First-principles data

## isolated neutral Na–Zn atom pair, lowest-energy state found, with respect to the isolated atoms
scalar-relativistic MP2 results
remark: not checked against measurements
interatomic potential at 2.8 Å: 0.124 eV

## surface-fluorinated beta-Ga2O3(010) with a rearranged structure and terminal and bridging F, after adsorption of 0.7 × 10¹⁴ HF molecules/cm², cell area 1.37 nm²
r2SCAN+rVV10 results
remark: a rebuilt layer, which a real surface needn't reach
surface-modification-induced change in vacuum level relative to the electrostatic potential at the slab center: -0.07 eV

## HfO4Si (I41/amd, #141), interstitial Mo atom
HSE06 results
remark: a lower state may be missing; less sure for a partly filled d or f shell; the host's gap may be too narrow; this method missed its lab check
(+1/0) donor level above the valence band: 5.05 eV
donor ionization energy (+1/0): 2.17 eV
(0/-2) transition level above the valence band: 5.70 eV
(0/-2) transition level below the conduction band: 1.51 eV
(-2/-4) transition level above the valence band: 6.36 eV
(-2/-4) transition level below the conduction band: 0.85 eV

## InGaZnO4 (P2/m), N on O's site next to Si on Ga's site, Ga and Zn ordered in rows, charge 0, on the O site with 2 Ga at 1.90 Å and 2 Zn at 1.99 to 2.34 Å
r2SCAN results
remark: such values missed their lab check
initial-state O 1s core-level binding-energy shift relative to the perfect crystal (single atom 2.1 Å from the defect center, lower value of the 2 inequivalent sites at that distance): 0.14 eV
O 1s BE shift vs. defect-free bulk in the initial-state approximation (single atom 2.1 Å from the defect centre, higher-valued of 2 environments at this distance): 0.39 eV
initial-state O 1s core-level binding energy shift relative to the pristine crystal for an atom 2.2 Å from the defect center: 0.38 eV
initial-state O 1s core-level binding energy shift relative to the pristine crystal for an atom 2.8 Å from the defect center: -0.69 eV
initial-state O 1s core-level binding energy shift relative to the pristine crystal for an atom 3.2 Å from the defect center: -0.07 eV
initial-state O 1s core-level binding energy shift relative to the pristine crystal for an atom 3.3 Å from the defect center: -0.06 eV

## reaction SiHN(C(CH3)(NCH3))(CH3)* → Me-amd* + SiH* on ScSi(010), Me-amd: N,N'-dimethylacetamidinate
non-spin-polarized r2SCAN+rVV10//rev-vdW-DF2 results
remark: the same calculation in rev-vdW-DF2 missed its lab check; these minima needn't be the lowest
forward energy barrier measured from the nearest reactant-side minimum along the reaction path: 0.049 eV
transition-state energy relative to the local minimum just after it on the reaction path: 0.326 eV

## Ti(OiPr)4 adsorbed on bare Cu(111), adsorbed as the whole molecule, 0.67 per square nanometre
rev-vdW-DF2 results
remark: the same calculation in r2SCAN+rVV10 missed its lab check
adsorption energy E_ads (negative = exothermic): -1.36 eV

## clean Si0.5Ge0.5(001)-2×1, band of the antisymmetric As-H stretch of AsH2 bonded to Si (one mode per cell) at the reacting site after the step AsH3(g) → AsH2* + H* (at the two atoms of one dimer (bare Si and bare Si)), simulation cell of 2.5 nm²
PBEsol results
remark: not checked against measurements; the product may have lower forms
surface-normal component of the infrared intensity per cell: 3.8 km/mol

## BeTe (F-43m, #216), slip by 1/2[1-10] on (111), shuffle set
r2SCAN results
remark: not checked against measurements
γ_usf, relaxed parallel as well as perpendicular to the slip plane: 1078 mJ/m²
u_max/u_slip on the γ-line, relaxed both normal to the plane and sideways: 0.5

## dissociative electron ionisation of an isolated Hf(SiCl3)Cl3 molecule into HfCl3⁺, neutral SiCl3 and 2 outgoing electrons
PBE0-D3(BJ)//ωB97X-D3(BJ) results
remark: not checked against measurements
thermochemical threshold at 0 K: 10.47 eV

## In-Ga-Zn oxide (amorphous, 1:4:1 metal atomic ratio), Zn atom (neighbours O at 1.95, 2.01, 2.05 and 2.26 Å; nearest metal Ga at 2.81 Å; 1.78 Å from the defect) at an O vacancy (charge +1; the missing O was bonded to 2 Ga and 1 Zn; nearest metals Zn at 1.8 Å, Ga at 1.8 Å, Ga at 2.3 Å, Zn at 3.5 Å and In at 3.6 Å)
HSE06 on r2SCAN geometries results
remark: not checked against measurements; a learned potential made the glass; the isotropic part lacks core polarization; this form is never the stable one in HSE06
⁶⁷Zn isotropic hyperfine parameter A_iso: 154 MHz
smallest-magnitude ⁶⁷Zn A-tensor principal component: 144 MHz
principal value of A(⁶⁷Zn) with the second-largest magnitude: 145 MHz
largest-magnitude principal component of the zinc-67 hyperfine interaction: 173 MHz

## gaseous SnCl4(NCMe), name: (acetonitrile)tetrachlorotin
ωB97X-D3(BJ) results
charge on the Sn atom from Hirshfeld population analysis (HPA): 0.54 e
minimum Hirshfeld charge on a single Cl atom: -0.21 e
Hirshfeld charge of the most positive chlorine atom: -0.17 e
Hirshfeld charge on the acetonitrile ligand: 0.17 e

## unsupported (101) nanosheet comprising 4 cationic layers of t-ZrO2 (P42/nmc), indices in the a, b, c = 3.6, 3.6, 5.2 Å setting, adsorbate-free
one-shot HSE06 on r2SCAN+rVV10 orbitals and geometries results
remark: this method missed its lab check; the k-mesh can miss a band edge
IE from the bulk valence band edge (two-face mean): 8.31 eV